First-principles data

At the PW91 level, tetragonal PdIn (space group P4/mmm, no. 123) (at a (001) biaxial strain of +1%) shows a density of states within about 0.4 eV of the Fermi level of 0.367 states/eV per atom. According to DFT (PBE), Cl_O (site 2 of 4) in rhombohedral CdInAlO4 (space group R3m, no. 160) (doped with 6.25% chlorine, biaxially strained by +1.5% in the ordered crystal's own (0001) plane) has a calculated widest gap near the Fermi level of 0.619 eV and a calculated gap between filled and empty levels of 0.000 eV. At the PW91 level, trigonal Cs3BiSbBr9 (space group P3m1, no. 156) shows a hole mass (harmonic mean over directions) of 1.404 m_e. At the WC level, the (110) surface plane of half-Heusler lithium zinc phosphide (14.2-Å-thick slab) shows an electron affinity of 3.0 eV. At the GFN1-xTB (tight binding) level, Si5C (space group P-6m2) shows a density of states within about 0.4 eV of the Fermi level of 0.147 states/eV per atom. According to DFT (PBE), neutral Vac_Co (site 1 of 2) in monoclinic LiCo2O4 (space group P2/m, no. 10) (28 atoms per supercell) has a density of states within about 0.4 eV of the Fermi level of 0.514 states/eV per atom, a spin polarisation near the Fermi level of -64.75 %, a net spin moment of the cell of 6.999 μB and a largest spin moment on one atom of 0.683 μB. At the optB86b-vdW level, cubic Li3Ag (space group Fm-3m, no. 225) shows a density of states within about 0.4 eV of the Fermi level of 0.366 states/eV per atom. At the DFT (PBEsol) level, orthorhombic Cs2PbSnIBr5 (space group Pmmm, no. 47) shows a density of 4.556 g/cm³, a mean distance to the nearest neighbour of 3.133 Å, a lattice constant a of 5.801 Å, a lattice constant b of 6.046 Å, a lattice constant c of 11.62 Å and a mean distance from Br to its 2 nearest neighbours of 2.927 Å. At the HSE06@PBE level, a 2D sheet of 1T-hafnium disulphide (space group P-3m1, no. 164) (5-layer) shows an electron affinity of 4.9 eV. According to DFT (PBEsol), the (11-20) surface plane of rhombohedral InGaMgO4 (space group R3m, no. 160) (6.7-Å-thick slab) has a mean distance to the nearest neighbour of 1.949 Å, a distance between the film's outermost nuclei of 5.277 Å and a shortest distance between two atoms of 1.850 Å. According to PW91, the (101) surface of CoNiSi4 (space group P4/mmm) (9.3 Å film) has a calculated band gap of 0.0 eV. At the RPBE level, cubic ordered Mg0.75Cd0.25O (space group P-43m, no. 215) shows a volume of 14 Å³ per atom. At the DFT-LDA level, trigonal PtCuSn2 (space group P-3m1, no. 164) shows a density of states within about 0.2 eV of the Fermi level of 0.346 states/eV per atom and a mean Fermi velocity of 9.672 10⁵ m/s. At the DFT (PBE) level, Pt_Ni in cubic RuNiAl2 (space group Fm-3m, no. 225) (1/8 substitution) shows a substitution energy of -0.8 eV. At the DFT (PBEsol) level, tetragonal LiGaO2 (lithium gallium oxide) (space group P4/mmm, no. 123) shows a bulk modulus of 180 GPa. According to DFT (PBE), the (010) surface plane of orthorhombic InBr (indium(I) bromide) (space group Cmcm, no. 63) (6.0-Å-thick slab) has a surface energy of 0.0 J/m². At the PBE+D3 level, the (10-11) surface plane of trigonal CaMg2Sb2 (space group P-3m1, no. 164) (10.6-Å-thick slab) (remark: doubtful: it includes the strain energy of another functional's geometry) shows a surface energy of 0.9 J/m². At the HSE06@PBE level, neutral O_i in tetragonal Zn4GeSiO8 (space group I-4, no. 82) (42 atoms per supercell) shows a calculated widest gap near the Fermi level of 3.642 eV and a calculated gap between filled and empty levels of 3.642 eV. At the DFT-LDA level, Bi substituting for Sn in TiSn2Se6 (space group P-3m1) (1 in 8) (remark: doubtful) shows a net spin moment of the cell of 0.000 μB and a largest spin moment on one atom of 0.000 μB. At the DFT (PBE) level, rhombohedral ordered AlP0.6As0.4 (space group R3m, no. 160) shows a hole mass (harmonic mean over directions) of 0.301 m_e, a shear modulus (Hill average) of 44.06 GPa, a Young's modulus (Hill average) of 110.8 GPa, an elastic constant C11 of 143.1 GPa and an elastic constant C12 of 47.14 GPa. At the DFT (PBE) level, In2GaSb3 (space group Pm) (remark: doubtful) shows a shear modulus (Hill average) of 19.53 GPa, a Young's modulus (Hill average) of 50.20 GPa, a Poisson's ratio (Hill average) of 0.285 and a Vickers hardness (empirical estimate) of 2.950 GPa. According to hybrid DFT (HSE06), neutral Vac_Cl in cubic CsKTeCl6 (space group F-43m, no. 216) (36 atoms per supercell) has a calculated gap between filled and empty levels of 1.688 eV and a largest spin moment on one atom of 0.406 μB. At the LAK level, Sb_Se in orthorhombic PbSe (lead(II) selenide) (space group Cmcm, no. 63) (1/12 substitution) (remark: doubtful: it includes the strain energy of another functional's geometry) shows a substitution energy of 2.4 eV. According to DFT (PBEsol), neutral C_i in trigonal Hf2ZrC2N (space group P3m1, no. 156) (+2.4% biaxial strain in the (0001) plane, 24-atom supercell) has a density of states within about 0.4 eV of the Fermi level of 0.230 states/eV per atom. At the PBE+D3 level, the (11-20) surface plane of rhombohedral InGaPSb (space group R3m, no. 160) (6.4-Å-thick slab) shows a calculated band gap of 0.4 eV. At the DFT (r2SCAN) level, Se_S in tetragonal CaLa2S4 (calcium lanthanum sulfide) (space group I-42d, no. 122) (1/16 substitution) shows a lattice constant a of 8.709 Å, a lattice constant c of 8.775 Å, a mean distance from the doped site to its 9 nearest neighbours of 3.165 Å and a change in volume per atom of 0.837 %. According to DFT (PBEsol), the (010) surface plane of orthorhombic ordered BaGe0.5Si0.5 (space group Amm2, no. 38) (5.0-Å-thick slab) has a surface energy of 0.7 J/m². At the SevenNet-l3i5 (machine-learned potential) level, F substituting for O (site 1 of 3) in GeSi3O8 (space group Cmmm) (1 in 16) shows a substitution energy of 0.9 eV. According to DFT (PBE), the (100) surface plane of tetragonal In3P2As (space group I-4m2, no. 119) (8.5-Å-thick slab) has a mean distance to the nearest neighbour of 2.575 Å, a distance between the film's outermost nuclei of 6.987 Å and a shortest distance between two atoms of 2.545 Å. According to DFT (PBEsol), Sb_Mo (site 2 of 2) in delta-molybdenum mononitride (space group P6_3mc, no. 186) (1/16 substitution) has a substitution energy of 5.7 eV. According to hybrid DFT (HSE06), rhombohedral BiSbSTe2 (space group R3m, no. 160) has a calculated smallest direct gap of 0.777 eV. At the DFT (PBEsol) level, Sc_In in rhombohedral ordered In0.5Ga1.5O3 (space group R3, no. 146) (1/4 substitution) shows a lattice constant a of 5.123 Å, a lattice constant c of 13.69 Å, a mean distance from the doped site to its 6 nearest neighbours of 2.121 Å and a change in volume per atom of -0.542 %.